First-principles data

the surface reaction CH$_3$C(O)O_ads → CH$_2$C(O)O_ads + H_ads on single-crystal Cu(111) was studied in rev-vdW-DF2 (remark: not checked against measurements), where its ΔE$_{rxn}$ (species adsorbed separately) equals 1.18 eV.